Calculated properties

reaction chd* → cyclo[CH2CHCHCHCHCH]* + H* on Ru(0001) precovered with 1.9 chd per nm², 1.59 nm² cell, chd: 1,3-cyclohexadiene | harmonic transition-state theory on RPBE//rev-vdW-DF2 (remark: any barrier to entering the layer is left out; may be too fast, as any rise to the separated fragments isn't counted) | log10 of the reactive sticking probability at 300 °C, assuming no blocking by the layer: -6.6
CH3CH2OH* → CH2CH2OH* + H* over Mo(110) carrying 1.1 PhMe/nm², 1.75 nm² cell | harmonic transition-state theory on RPBE//rev-vdW-DF2 (remark: any barrier to entering the layer is left out) | log10 of the reactive sticking probability at 300 °C, assuming no blocking by the layer: -11.6